First-principles data

We ran r2SCAN meta-GGA on Ni5SbP (space group P4/mmm) and found that its shear modulus is 66.3 GPa, its Young's modulus is 178 GPa, its Poisson ratio is 0.35, its universal anisotropy index is 0.02 and its bulk over shear modulus is 2.90.
We ran r2SCAN meta-GGA on orthorhombic La$_{4}$Ir (space group No. 64) and found that its field gradient Vzz (Ir) is 6.13 ×10²¹ V/m², its field gradient's asymmetry (Ir) is 0.50, its quadrupole coupling size (Ir) is 121 MHz and its highest NQR line (Ir) is 63.0 MHz.
When substitutional Mn on the vanadium site (Mn$_{V}$) in monoclinic K$_{3}$VO$_{3}$S (space group No. 11) (in the growth limit that most favours this defect) is calculated with r²SCAN with HSE06 band edges (remark: further charges may be stable), the formation energy with Fermi level in mid gap is 1.14 eV.
We ran r2SCAN meta-GGA on Au1 Cr1 S2 (space group R$\bar{3}$m) and found that its field gradient Vzz (Au) is -47.2 ×10²¹ V/m², its field gradient's asymmetry (Au) is 0.00, its quadrupole coupling size (Au) is 624 MHz and its highest NQR line (Au) is 312 MHz.